First-principles data

Formula; Space group; Case; Theory; Elastic strain energy [meV/atom]; Uniaxial stress (+ tensile, − compressive) [GPa]
Co2AuCu3Sn6; P312; +3.6% uniaxial strain along [11-20], other dimensions held; MACE-MPA-0 (machine-learned potential); 8.745; 3.908